{"compound": "Ge6H16O4P2", "space_group": "P-1", "method": "rVV10", "formation energy [eV atom⁻¹]": -0.31}
{"compound": "WRuIr2O8", "space_group": "Cmm2", "system": "+1% uniaxial strain parallel to [100]", "method": "r2SCAN", "atomic volume [Å3/atom]": 11.0}
{"compound": "Mn2Co3Sn", "space_group": "Cmmm", "method": "PBEsol", "mass per unit volume [g cm⁻³]": 9.097, "mean NN distance [angstrom]": 2.456, "a-axis lattice constant [angstrom]": 4.060, "cell length b [angstrom]": 12.14, "unit-cell parameter c [angstrom]": 3.001, "average distance from the Sn site to its 14 nearest neighbors [angstrom]": 2.717}
{"compound": "orthorhombic Cr2B", "system": "under biaxial strain of +1.2% in the (001) plane", "method": "PBEsol+DMFT", "maximum long-time d-shell magnetic moment in the paramagnetic phase [μB]": 0.217, "max. d-shell μ_inst [μB]": 1.928, "quasiparticle mass renormalisation": 1.263}